Simulation summary

crystal  symmetry  theory  calculated E<sub>g</sub> [eV]
LiInSnO4  Imma  HSE06  3.87